tetragonal Mo1 Nb3 Ru2 [#123], (001) in-plane biaxial strain of +2% | r2SCAN | out-of-plane strain normal to (001) -1.537 %
Ti3Cu4 [I4/mmm], +2.4% biaxial strain in the (001) plane | r2SCAN | out-of-plane strain normal to (001) -2.055 %
NiIrCu6 [P4/mmm], +1% biaxial strain in the (001) plane | r2SCAN | out-of-plane strain normal to (001) -1.811 %
tetragonal ordered Ba₀.₅Sr₀.₅TiO₃ [#123], (001) in-plane biaxial strain of +0.8% | r2SCAN | out-of-plane strain normal to (001) -0.519 %
tetragonal Be1 Cu2 Ge1 S4 [#82], (001) in-plane biaxial strain of -0.5% | HSE06 | out-of-plane strain normal to (001) 0.536 %
YTi2S4I [P4/mmm], -2% biaxial strain in the (001) plane | r2SCAN | out-of-plane strain normal to (001) 1.756 %
tetragonal Mo2 Ni1 [#140], (001) in-plane biaxial strain of -1.6% | r2SCAN | out-of-plane strain normal to (001) 1.580 %
tetragonal Au1 Rh8 [#139], (001) in-plane biaxial strain of -1% | r2SCAN | out-of-plane strain normal to (001) 0.983 %